formula & symmetry & system & method & result \\
\hline
Ta8Ge3C & P422, #89 & - & DFT-LDA & average DOS within approximately ±0.4 eV of the Fermi level 0.521 states/eV per atom \\
NaCl-type ScP & - & - & BLYP & average DOS within approximately ±0.4 eV of the Fermi level 0.129 states/eV per atom \\
HfZr2Rh6Ga3 & Immm & - & DFT-LDA & average DOS within approximately ±0.4 eV of the Fermi level 0.322 states/eV per atom \\
Cu2MnSbS4 & I-42m, #121 & - & r2SCAN meta-GGA & average DOS within approximately ±0.4 eV of the Fermi level 0.281 states/eV per atom; spin polarization P close to the Fermi level 31.42 %; maximum local spin moment 4.148 μ_B \\
Fe3GaSi2 & P6/mmm, #191 & +1.6% biaxial strain parallel to (0001), zero out-of-plane strain & GGA-PBEsol & average DOS within approximately ±0.4 eV of the Fermi level 0.556 states/eV per atom; highest Γ-point phonon frequency of the simulation cell 455.9 cm-1; maximum local spin moment 1.526 μ_B; strain energy per atom 9.244 meV per atom; mean in-plane stress (negative in compression) 6.721 GPa \\
Fe8Co2InSn & I4/mmm & - & GGA-PBEsol & average DOS within approximately ±0.4 eV of the Fermi level 0.974 states/eV per atom; spin polarization P close to the Fermi level -21.65 %; shear modulus (VRH average) 75.56 GPa; VRH Young's modulus 196.7 GPa; c11 285.6 GPa; c12 62.50 GPa \\
Zr2SnPtSe8 & P3m1 & +1% biaxial strain in the (0001) plane & rVV10 & average DOS within approximately ±0.4 eV of the Fermi level 0.194 states/eV per atom; strain energy per atom 1.956 meV per atom; mean in-plane stress (negative in compression) 1.210 GPa \\
Ge4S3SeTe4 & P3m1, #156 & - & DFT-LDA & average DOS within approximately ±0.4 eV of the Fermi level 0.634 states/eV per atom \\
IrPt2 & C2/m, #12 & - & WC & average DOS within approximately ±0.4 eV of the Fermi level 1.439 states/eV per atom \\
HfZr2B2 & C2/m, #12 & - & r2SCAN+SOC & average DOS within approximately ±0.4 eV of the Fermi level 0.560 states/eV per atom \\
ScIn2S4 & Imma, #74 & - & SG4 & average DOS within approximately ±0.4 eV of the Fermi level 0.397 states/eV per atom \\
Sr4Sc4In3Ga & I4mm, #107 & -2% [110] uniaxial strain & r2SCAN meta-GGA & average DOS within approximately ±0.4 eV of the Fermi level 0.584 states/eV per atom; strain energy per atom 2.500 meV per atom; longitudinal stress in uniaxial tension (+) or compression (−) -1.201 GPa \\